Simulation summary

DD-r2SCANH gives GaMg2AgS4 (#121) (on the lattice of AgCd2GaS4) a theoretical direct band gap of 3.875 eV.
GGA-PBEsol predicts that MgS (magnesium sulfide) (#136) (+1% biaxial strain in the (110) plane) has an E_strained − E_unstrained of 1.318 meV per atom and a mean in-plane stress (negative in compression) of 0.901 GPa.
GFN1-xTB (tight binding) gives B5N4As (#119) a mean atomic volume of 7.3 Å^3/atom.
r²SCAN gives RhNa2CsCl6 (#148) a mean atomic volume of 31.0 Å^3/atom.